First-principles data

With HSE06, we obtain for Ti substituting for Ir in VIr3 (space group Pm-3m) (1 in 24) a density of states within about 0.4 eV of the Fermi level of 0.395 states/eV per atom.

Calculations on Sb at the Se position (next to 1 Mo and 2 Nb) in Mo3NbS6Se2 (space group Pm) (site fraction 1/4) with HSE06+D3(BJ) yield a density of states within about 0.4 eV of the Fermi level of 0.150 states/eV per atom.